At the HSE06 level, C incorporated on the N sublattice in chalcopyrite BeSiN2 [I-42d] shows a transition level above valence band (+2/+1) of 0.47 eV, a transition level below conduction band (+2/+1) of 4.40 eV, a transition level above valence band (+1/0) of 0.84 eV, a transition level below conduction band (+1/0) of 4.03 eV, a transition level above valence band (0/-1) of 2.12 eV and a transition level below conduction band (0/-1) of 2.75 eV.
At the r²SCAN with HSE06 band edges level, an Y vacancy in WYN3 [C2/c] (4e Wyckoff site, (x, y, z) = (0, 0.71, 0.25)) (remark: further charges may be stable) shows a zero phonon line (electron capture at charge +1) of 1.86 eV, a relaxation energy (electron capture at charge +1) of 0.51 eV, a mean phonon energy (electron capture at charge +1) of 97 meV, a classical barrier to nonradiative capture (electron capture at charge +1) of 0.89 eV, an emission peak if radiative (electron capture at charge +1) of 1.35 eV and an emission width at 300 K (electron capture at charge +1) of 0.54 eV.
According to r²SCAN, Al3Cu2IrY3 (10-10) [P-62m] (Y termination above Cu) has a work function of 2.96 eV.
At the r²SCAN+rVV10 with HSE06 band edges level, K vacancy in K5AgO2S [P4/mmm] (site 1a at 0 0 0, in the growth that favours it most) (remark: further charges may be stable) shows a formation energy with Fermi level at valence band top (charge 0) of 1.39 eV and a formation energy with Fermi level at valence band top (charge -1) of 2.42 eV.
At the HSE06 level, substitutional Bi paired with substitutional Sn in Ge-I shows a net spin moment (charge +1) of 0 μB.
According to r²SCAN, IrFe5 (001) [Cmmm] (Fe2Ir termination above 3 Fe) has a work function of 4.92 eV.
According to r²SCAN with HSE06 band edges, Zr incorporated on the Tm sublattice in orthorhombic perovskite TmLaO3 (growth conditions giving the lowest defect formation energy) has a formation energy with Fermi level in mid gap of -1.22 eV.
At the r²SCAN with HSE06 band edges level, Li incorporated on the Ca sublattice in CaH2P2O7 [C2/c] (remark: further charges may be stable) shows a transition level above valence band (0/-1) of 2.54 eV and a transition level below conduction band (0/-1) of 5.16 eV.